Compound; Space group; Case; Functional; Remark; Result
orthorhombic FeCo3Ge; Cmcm; -; r2SCAN+rVV10; -; net magnetization 1.51 μB per atom
tetragonal NbVPt6; P4/mmm; -; MACE-MPA-0 (machine-learned potential); -; min. optical phonon freq. at Γ (imag. as negative) 81.61 1/cm
tetragonal V2PdSi2; P4/mbm; biaxial ε∥ = -2.25%, (001) plane; r2SCAN; -; atomic volume 13.1 Å³ per atom
Cd3Zn2Te5; Cm; -; MS-PBEl; doubtful: it includes the strain energy of another functional's geometry; ΔHf -0.44 eV atom⁻¹